Simulation summary

hybrid DFT (HSE06) gives the N(B)-B(N) associate in h-BN (P6_3/mmc) (at the measured lattice, charge -1, spin 1/2, about C1 symmetry, nucleus: B with 3 N at 1.38 to 1.45 Å, 2.49 Å from the atom with the most spin) (remark: this charge is never the stable one) a ¹¹B quadrupolar coupling constant C_Q of 3.61 MHz, a quadrupolar asymmetry parameter η_Q of 0.20, a Voronoi spin population of the atom of 0.035 electrons, a s contribution to the site's PAW-sphere spin magnetisation of 0.001 electrons and a p contribution to the site's PAW-sphere spin magnetisation of 0.020 electrons.